Simulation summary

| compound | space group | functional | remark | energy of mixing from In5GaP6 and In5GaAs6 in the Pm structure [meV/atom] |
|---|---|---|---|---|
| In5GaAs2P4 | Pm | WC | doubtful: it includes the strain energy of another functional's geometry | 8.288 |